4H-SiC in P63mc, Be on Si's site next to P on Si's site, in its lowest form at each charge by r2SCAN meta-GGA (remark: not checked against measurements) → lowest eigenvalue of the elastic dipole tensor in charge state 0 (positive for lattice expansion) -6.9 eV, middle principal value of the elastic dipole tensor P_ij at q = 0 (positive = expands the crystal) -3.5 eV, highest principal component of the elastic dipole tensor, P_max (charge state 0, positive for expansion of the host) -2.6 eV
NH2/NH-terminated β-Si3N4(0001) (6.0 NH2 nm⁻², 6.0 NH nm⁻²), band of the N-H stretch of hydrogen-bonded NH bonded to two Si (one mode per cell) at the reacting site after the step N-H* + HfI4 → N-HfI3* + HI, 1.5 nm² cell by rev-vdW-DF2 (remark: the product may have lower forms) → average length of the stretching bonds 1.047 angstrom
Hf0.5Zr0.5O2/SiO2/Si(001), Hf atom (bonded to 5 O at 1.91 to 2.21 Å and 1 H at 2.35 Å; bonded to the added H; 2.9 Å into the amorphous Hf0.5Zr0.5O2 from the SiO2/Hf0.5Zr0.5O2 interface nearest the channel's lower face) at interstitial H (charge -1; 4.7 Å into the amorphous Hf0.5Zr0.5O2 from the SiO2/Hf0.5Zr0.5O2 interface nearest the channel's lower face) in a stack by HSE06 ΔSCF (remark: atoms' shifts narrowly missed their lab check; one small model of the interface; without the defect, a final state kept from drawing electrons into an empty level; a final state kept from drawing electrons into an empty level; the frozen core made Hf's shifts 21% too large in test molecules) → ΔE_B(Hf 4f) relative to the same atom in the defect-free system -0.13 eV
bare Cu(111) slab, surface Cu atom (bonded to H and 9 Cu; level with the adsorbate-free surface's top heavy atom; one of 2 alike) beside the adsorbed product of the step GeH4 → GeH3* + H*, coverage 1.14 per nm² by r2SCAN+rVV10 (remark: the product may have lower forms) → Cu-H bond distance 1.72 angstrom, shortest Cu-Cu bond distance 2.49 angstrom, max. Cu-Cu bond distance 2.55 angstrom